Formula & Symmetry & Case & Functional & Result \\
\hline
Ga2ZnPdSc4 & R-3m, no. 166 & (11-20) surface, 11.7 Å film & r²SCAN+D3(BJ)-ATM & work function φ 3.8 eV \\
PtBr2I2 & C2/m, no. 12 & Ga substitutional on Pt, 1 in 5 & r²SCAN+D3(BJ) & lattice parameter a 8.336 Å; lattice parameter b 9.149 Å; unit-cell edge length c 3.968 Å; average distance from the impurity site to the 6 nearest atoms 2.696 Å; change in cell volume per atom 0.656 % \\
ordered K0.8Na0.2At & R-3m, no. 166 & - & PET-MAD-S 1.6 (machine-learned potential) & bulk modulus K 11 GPa \\
InZn5Zr6 & Immm, no. 71 & (001) surface, 13.1 Å film & DFT (PBEsol) & specific surface energy 1.8 J/m^2 \\